Simulation summary

RbSm2CuS4 (Cmcm) by DFT (r2SCAN) -> low-frequency dielectric constant 14.0
RhYF6 (R-3), 600 K by DFT (r2SCAN) -> 50% thermal conductivity accumulation frequency at 100 nm grain size 47 1/cm, 90% thermal conductivity accumulation frequency at 100 nm grain size 235 1/cm
BaP10 (Cmc21), at 300 K by DFT (r2SCAN) -> Λ_median of heat-carrying phonons 14 nm, median vg of heat-carrying phonons 2.2 km/s, median τ of heat-carrying phonons 5.1 ps
YBiP2O8 (I-4m2), electrons as charge carriers by HSE06 + SOC -> maximum PF/τ at 300 K 12 ×10¹⁰ W/(m K² s), maximum PF/τ at 600 K 27 ×10¹⁰ W/(m K² s), maximum PF/τ at 900 K 36 ×10¹⁰ W/(m K² s)
α-HC(NH2)2SnI3 (Amm2) by DFT (r2SCAN) -> calculated Eg^dir 0.82 eV, calculated band-gap energy (incl. SOC) 0.55 eV
ZnMg2O3 (Cmc21) by hybrid DFT (HSE06) -> electronic part of the relative permittivity (εel) 3.01, optical index n 1.74, birefringence Δn 0.020, reflectivity below the band gap 0.072, αe 6.79 Å³ per formula unit
MoO2Te (P-1), 300 K by r2SCAN+U (remark: metallic, and in good metals electrons carry most of the heat; the lattice part leaves out scattering by electrons, so may be too high) -> phonon thermal conductivity (κph) 7.8 W/(m K), isotope-pure lattice thermal conductivity (LTC) 8.0 W/(m K), lattice thermal conductivity of a polycrystal with 100 nm grains 6.1 W/(m K), phonon thermal diffusivity Dph 3.4 mm²/s, constant-volume heat capacity 2.27 MJ/(m³ K), heat-capacity-weighted anharmonic linewidth-to-frequency ratio in percent 2.0
alpha-ZrSi (Pnma) by DFT (r2SCAN) -> mean Zr on-site force constant 198 N/m, mean Si on-site force constant 179 N/m
KErO2 (R-3m), at 300 K by DFT (r2SCAN) -> a-axis lattice thermal conductivity 13 W/(m K), κL along b 13 W/(m K), lattice thermal conductivity along the c axis 4.2 W/(m K)
Sn6SiO8 (F-43m), electrons as charge carriers by r2SCAN + SOC -> maximum PF/τ at 300 K 11 ×10¹⁰ W/(m K² s), maximum PF/τ at 600 K 28 ×10¹⁰ W/(m K² s), maximum PF/τ at 900 K 41 ×10¹⁰ W/(m K² s)
WSnFeO6 (C2/c) by r2SCAN+U (remark: without LO-TO splitting) -> highest phonon wavenumber at q = 0 (without LO–TO splitting) 836 1/cm
InTe (R-3m) by r2SCAN+rVV10 -> rms vibrational amplitude of indium in the c direction at 298 K 0.157 angstrom, rms displacement of In perpendicular to c at 298 K 0.141 angstrom, rms vibrational amplitude of tellurium in the c direction at 298 K 0.159 angstrom, rms displacement of Te perpendicular to c at 298 K 0.131 angstrom
Zn3InAlO6 (R3m), at 600 K by DFT (r2SCAN) -> a-axis lattice thermal conductivity 13 W/(m K), κL along b 13 W/(m K), lattice thermal conductivity along the c axis 6.4 W/(m K)
La2O2(CO3) (Ama2), electrons by r2SCAN + SOC -> Seebeck coefficient at 900 K and a carrier concentration of 1e+18 cm⁻³ -735 uV/K, Seebeck coefficient at 900 K and a carrier concentration of 1e+19 cm⁻³ -537 uV/K, Seebeck coefficient at 900 K and a carrier concentration of 1e+20 cm⁻³ -339 uV/K, Seebeck coefficient at 900 K and a carrier concentration of 1e+21 cm⁻³ -146 uV/K
alpha-MnS (Fm-3m) by DFT (r2SCAN) -> mass-specific heat capacity at 300 K 0.549 J g⁻¹ K⁻¹
FeTiP2O8 (P21/m) by hybrid DFT (HSE06) -> electronic part of the relative permittivity (εel) 3.39, optical index n 1.84, birefringence Δn 0.012, reflectivity below the band gap 0.088, αe 15.1 Å³ per formula unit
ZrZn6Ba6S14 (I4/mcm), 300 K by r2SCAN+rVV10 -> 50% thermal conductivity accumulation frequency 35 1/cm, 90% thermal conductivity accumulation frequency 237 1/cm
Ga2Te2S (Imm2) by DFT (r2SCAN) (remark: signs depend on the cell's orientation) -> SHG tensor component d31 -60.5 pm/V, SHG tensor component d32 57.7 pm/V, SHG tensor component d33 -22.0 pm/V
InNaK2P2 (Ibam) by r2SCAN+rVV10 and r2SCAN -> Fröhlich coupling constant α for electrons 0.790, e⁻ polaron binding energy 23 meV, polaron mass for electrons 0.22 m_0, Fröhlich coupling constant α for holes 2.47, hole-polaron binding energy Eb 73 meV, average energy of the polar longitudinal-optic modes 29 meV
Pb2CuB2O6 (P21/c), 300 K by DFT (r2SCAN) -> a-axis lattice thermal conductivity 1.7 W/(m K), κL along b 1.5 W/(m K), lattice thermal conductivity along the c axis 1.5 W/(m K)
cubic double perovskite BiBa2SbO6 by DFT (r2SCAN) -> formation energy per atom -2.23 eV per atom
Cd3(BO3)2 (Pnnm), at 600 K by DFT (r2SCAN) -> Λ_median of heat-carrying phonons 13 nm, median vg of heat-carrying phonons 2.4 km/s, median τ of heat-carrying phonons 4.8 ps
PdGa5 (I4/mcm) by DFT (r2SCAN) -> √⟨u²⟩ per Cartesian component for Pd at 298 K 0.087 angstrom, √⟨u²⟩ per Cartesian component for Ga at 298 K 0.123 angstrom
BaNi2P2O8 (R-3), 300 K by r2SCAN+U -> lattice thermal conductivity along the a axis within a single 100 nm grain 4.8 W/(m K), intragrain lattice thermal conductivity along b for a grain size of 100 nm 4.8 W/(m K), c-axis κph within one 100 nm crystallite 1.6 W/(m K)